r2SCAN+rVV10 predicts that the etch step (*N)2(*NH)SiH + HF(g) + NH3(g) → (*N)(*NH)SiHF + *NH + NH3(g) (HF breaking the Si-N back bond (to *N), with NH3 as the proton's relay) on β-Si3N4(0001) with 6.0 Si-H and 6.0 NH per nm² (periodic slab with a lateral area of 1.50 nm²) (remark: this method missed its lab check on barriers) has an activation energy from the adsorbed state of 1.08 eV, a TS energy relative to isolated reactants of -0.11 eV and a reverse activation energy relative to the adsorbed products of 0.31 eV.

r2SCAN+rVV10 gives the etch reaction CuBr(s) + TMEDA(g) → CuBr(TMEDA)(g) (TMEDA = tetramethylethylenediamine) of bulk CuBr [F-43m] an overall reaction energy per atom removed of 0.27 eV.

DFT-PBEsol predicts that platinum silicide (PtSi) [Pnma, No. 62] (isostructural with MnP, axes chosen so that b < a < c, pulled parallel to [010], only the axial stress nonzero) (remark: in r2SCAN the structure is unstable, or nearly so, even before it's strained) has a true tensile stress at 1% strain of 1.54 GPa, a true tensile stress at 2.5% strain of 3.91 GPa, a true tensile stress at 5% strain of 7.90 GPa, a true tensile stress at 7.5% strain of 11.8 GPa, a true tensile stress at 10% strain of 15.0 GPa and a true tensile stress at 12.5% strain of 17.1 GPa.

HSE06 on r2SCAN geometries predicts that a Zn atom (bonded to 4 O; 3.45 Å from the defect) at an O vacancy holding two H (charge 0; as two H on metals; the missing O was bonded to 2 In, 1 Ga and 1 Zn; nearest metals Zn at 2.1 Å, Ga at 2.1 Å, In at 2.2 Å, In at 2.3 Å and In at 3.4 Å) in amorphous indium gallium zinc oxide with an atomic ratio of In:Ga:Zn = 5:1:3 (remark: such values missed their lab check; a learned potential made the glass) has an electric quadrupole interaction constant C_Q(⁶⁷Zn) of 26.3 MHz.

r2SCAN+rVV10 predicts that Cl-substituted α-Al2O3(0001) (initially bare, 2.9 O replaced per nm², 2 Cl per replaced O) (lateral cell area of 1.37 nm²) (remark: a rebuilt layer, which a real surface needn't reach) has a VBM of the upper half of the slab vs. vacuum of -7.73 eV and a lowest empty level of the top half of the slab, measured from vacuum of -2.78 eV.

r2SCAN on r2SCAN+rVV10 geometries gives the reaction Si-O + CH3OH → Si-OCH3 + H-O of one molecule with one Si-O bond in glassy La2Si2O7 (attack on Si bonded to 4 O, cleaving one typical 1.66 Å bond to O that bridges 2 Si at 118°) (remark: not checked against measurements; a learned potential made the glass; other bonds change too; the search is unsure in glasses with a metal) an energy of the pre-reaction complex relative to the gas-phase molecule and the bare glass of 1.75 eV.

DFT-HSE06 predicts that Sc on Hf's site next to a vacancy of O in HfZrO4 [Pc] (polar orthorhombic phase, Hf and Zr in alternate (001) planes, charge 0, spin 1/2, on the O site with 2 Hf and 1 Zr at a mean 2.11 Å, about C1 symmetry, nucleus: O with 2 Zr at 2.05 to 2.16 Å and 1 Hf at 2.10 Å, 4.84 Å from the atom with the most spin) has a ¹⁷O hyperfine coupling (A_xx + A_yy + A_zz)/3 of -8.85 MHz, an anisotropic ¹⁷O hyperfine coupling constant b (A∥ = a + 2b) of -2.94 MHz, a ¹⁷O nuclear quadrupole coupling e²Qq/h of 1.32 MHz, an electric field gradient asymmetry parameter of 0.77, a Voronoi atomic spin population ρ of 0.040 electrons and a local s-channel spin population (PAW-sphere projection) of 0.001 electrons.

HSE06-D3(BJ)//r2SCAN+rVV10 predicts that the etch reaction GaF3(s) + iPrOH(g) → GaF2(OiPr)(g) + HF(g) of bulk GaF3 [R-3c] (remark: only r2SCAN+rVV10 has a lab check's verdict) has an overall reaction energy per atom removed of 2.66 eV.

DFT-r2SCAN predicts that a nearest-neighbor Sc_{Ga}–Li_{Ga} pair in wurtzite gallium nitride (defect charge of -2) (remark: such values missed their lab check, which had only other elements) has an average change in gallium 2p binding energy from its perfect-crystal value for 2 atoms 2.8 Å from the defect center (initial-state approximation) of -0.94 eV, an initial-state ΔBE(Ga 2p) vs. defect-free crystal (single atom at r = 3.9 Å from defect center) of -0.82 eV, an average change in gallium 2p binding energy from its perfect-crystal value for 2 atoms 4.1 Å from the defect center (initial-state approximation) of -0.92 eV and an average change in gallium 2p binding energy from its perfect-crystal value for 2 atoms 4.5 Å from the defect center (initial-state approximation) of -0.91 eV.

DFT-r2SCAN gives an added Al atom in titanium silicon carbide (Ti3SiC2) [P63/mmc, No. 194] (on a Si site, having kicked out the Si atom) an Al Bader charge of 0.12 e, an Al site moment, m(Al) of 0 μ_B, a relaxation volume of 12.4 Å³, a shortest Al-Si interatomic distance of 2.49 Å and a shortest Al-Ti interatomic distance of 2.60 Å.

DFT-PBEsol gives the band of the O-H stretch of OH bonded to Ga (one mode per cell) at the reacting site after the step O-H* + AlMe3 → O-AlMe2* + CH4 on amorphous InGaZnO4 with a surface OH density of 6.9 nm⁻² (lateral cell size 1.2 nm²) (remark: not checked against measurements; one small patch, and a learned potential made the glass; the product may have lower forms) an IR intensity per cell with the field normal to the surface of 5.7 km/mol.

BEEF-vdW on rev-vdW-DF2 geometries gives an ordered monolayer of C6H6O (R-OH → RO* + ½ H2, R = phenyl) on adsorbate-free Ag(111) surface (remark: this kind of calculation missed its lab check) a surface density that minimises the energy per adsorbed molecule (3.47, 3.97 and 4.63 compared) of 4.63 molecules/nm².

RPBE on r2SCAN+rVV10 geometries gives a short-circuited RhAl(001)/Zn0.67Mg0.33O(0001)/RhAl(001) capacitor with a wurtzite film and Rh-terminated electrodes (8 cation layers thick, ordered alloy with zigzag minority-cation chains, CsCl-type RhAl strained to match the film, abrupt interfaces, single domain) (remark: the same calculation in HSE06 missed its lab check; the electrode is strained by up to 5.8%; a band edge may be pinned at the Fermi level) a Φ_n (P pointing away from the interface) of 0.16 eV, an electron barrier Φ_e at the interface with positive bound polarization charge of 0.41 eV, a hole Schottky barrier height with polarization pointing away from the interface of 1.67 eV and a hole barrier height for polarization directed toward the interface of 1.43 eV.

LAK on r2SCAN geometries gives an O atom (bonded to 3 In and 1 Ga at 1.84 to 2.34 Å) in amorphous In-Ga-Zn oxide (In:Ga:Zn = 1:2:1) (defect-free, quenched sample 6) (remark: such values missed their lab check; a learned potential made the glass) a nuclear quadrupole coupling constant C_Q of ¹⁷O of 2.89 MHz.

r2SCAN+rVV10 predicts that the etch step (*Ge)3Ge(OH) + H2O(g) + NH3(g) → (*Ge)2Ge(OH)2 + *GeH + NH3(g) (H2O breaking the Ge-Ge back bond, with NH3 as the proton's relay) on Ge(111) with a monolayer of H (one on each outermost Ge atom) (periodic slab with a lateral area of 1.25 nm²) (remark: its k-points omit Γ, so the gap may be too wide) has a pre-reaction highest occupied energy level of the slab with respect to vacuum of -4.75 eV, an energy of the lowest unoccupied state of the initial slab, referenced to vacuum of -3.27 eV and a highest occupied eigenvalue of the reacted slab, referenced to the vacuum level, with no gas-phase products present of -4.85 eV.

r2SCAN molecular dynamics predicts that one impact of a neutral 50 eV Ar atom on bare Cu(111) (incident at 55° from the normal, on a line that passes 1.26 Å from Cu at the top and 0.38 Å from Cu at the top, slab at 0 K) (remark: one trajectory, not a mean) has a kinetic energy of the remaining atoms at the end of the simulation (196 fs) of 5.10 eV, a potential energy change at the end of the simulation (196 fs) of 3.50 eV and a total energy absorbed by the damping that represents the bulk at the final time of 196 fs of 7.40 eV.